{"formula": "AlYLa2O6", "sg": "P-6m2", "case": "lattice parameters set to La2ScAlO6 values", "xc": "PBEsol0", "calculated E_g (direct) [eV]": 6.046}
{"formula": "ordered Mg0.5Cd0.5S", "sg": "P3m1", "case": "at p = 2 GPa", "xc": "hybrid DFT (HSE06)", "calculated E_g (direct) [eV]": 3.318}